Q: What does SevenNet-0 (machine-learned potential) give for Al₂GaB₂P₅ (space group Cm, monoclinic)?
A: The energy of formation is -0.34 eV per atom.

Q: What does PBEsol give for ordered AlAs₀.₅Sb₀.₅ (space group C222, orthorhombic)?
A: The energy of formation is -0.26 eV per atom.

Q: What does PET-OMAD-S (machine-learned potential) give for La₂PdPt (space group Amm2, orthorhombic) (remark: doubtful: it relaxed to a cell whose proportions differ from the given one's by over 8%)?
A: The energy of formation is -1.02 eV per atom.

Task: estimate the r2SCAN result for Al₅N₃P₂ (space group R3m, rhombohedral).
Answer: energy of formation -0.91 eV per atom